We ran r²SCAN on a neutral vacant oxygen site (site 1 of 3) in N2OTi2 (space group P1, triclinic) (30-atom cell, from the pure elements) and found that its formation energy is 4.7 eV. We ran HSE on the AlSc4Zn3(11-20) surface (space group R-3m, rhombohedral) (4.7 Å film) (remark: doubtful: it includes the strain energy of another functional's geometry) and found that its specific surface energy is 1.5 J/m². When Cd2Zn4STe2Se3 (space group Cm) is calculated with revPBE0 (remark: doubtful: it includes the strain energy of another functional's geometry), the mixing energy relative to Cd2Zn4STe5 and Cd2Zn4SSe5 in the Cm structure is 4.894 meV/atom. We ran SCAN+rVV10 on a (100)-oriented slab of MgPdSr (about 8 Å thick) and found that its workfunction is 3.7 eV. We ran HSE on InRu2Zn11 (space group C2, monoclinic) (far pair) (remark: doubtful: it includes the strain energy of another functional's geometry) and found that its pair interaction energy (negative = attractive) is -0.015 eV. We ran GGA-PBEsol on Fe5Co3PdNi (space group P4mm) (remark: doubtful) and found that its net magnetic moment μ is 2.0 μB per atom. We ran r²SCAN on the Mg2MnSe3(100) surface (space group Imm2, orthorhombic) (6.3 Å film) (remark: not the ground state) and found that its conduction band minimum below the vacuum level is 3.7 eV. We ran r2SCAN+SOC on a neutral Sn vacancy (12-fold site) in LaRhSn5 (space group P4/mmm) (28-atom cell) and found that its DOS within ~0.4 eV of E_F is 0.450 states/eV per atom. When the BiCdClS2(110) surface (space group C2/m, monoclinic) (11.3 Å film) is calculated with LDA (remark: doubtful: it includes the strain energy of another functional's geometry), the specific surface energy is 0.4 J/m². We ran HISS+SOC on the CaLa2O6Zr(11-20) surface (space group R-3, rhombohedral) (8.9 Å film) and found that its computed E_gap is 5.3 eV. When a neutral silver-on-copper antisite defect (12-fold site) in Ag2Cu (space group P-3m1, trigonal) (36-atom cell, Cu-rich) is calculated with SOGGA (remark: doubtful: it includes the strain energy of another functional's geometry), the formation energy is -0.4 eV. We ran LDA on a neutral vacant platinum site in InPPt4 (space group P4/mmm, tetragonal) (24-atom cell, from the pure elements) (remark: doubtful: it includes the strain energy of another functional's geometry) and found that its formation energy is 1.4 eV. When the (10-11) surface of ZrBr2 (space group R-3) (14.5 Å film) is calculated with HSEsol+SOC (remark: doubtful: it includes the strain energy of another functional's geometry), the specific surface energy is -0.1 J/m². When the Ni3V2(001) surface (space group Cmcm, orthorhombic) (6.1 Å film) is calculated with GGA-PBEsol, the net magnetic moment μ is 0.2 μB per atom. We ran BEEF-vdW on the Pt3Zn2(110) surface (space group P4/mmm, tetragonal) (7.9 Å film) and found that its workfunction is 5.1 eV. When the LaMgSn(100) surface (space group P4/nmm, tetragonal) (18.4 Å film) is calculated with LDA, the DOS within ~0.2 eV of E_F is 0.914 states/eV per atom.